Simulation summary

At the r²SCAN+rVV10 level, a neutral Ag self-interstitial ($\mathrm{Ag_{i}}$) in cubic Cs$_{2}$AgFeCl$_{6}$ (40 atoms per supercell) (remark: not the ground state) shows a M$_{tot}$ per cell of 19 μB and a highest spin moment of any atom of 3.975 μB. At the HSE06 hybrid DFT level, ScIn2Hf4N7 [C2/m] shows a density of states within about 0.4 eV of the Fermi energy of 0.131 states/eV per atom. According to r2SCAN meta-GGA, the (100) surface of Pd5Ag4 [I4/mmm] (8.4 Å film) has a work function of 4.55 eV. At the WC level, F incorporated on the Cl sublattice ($\mathrm{F_{Cl}}$) in a sheet of ZrSe$_{2}$Cl$_{2}$ (8.33% F substitution) shows an ionization potential of 5.84 eV.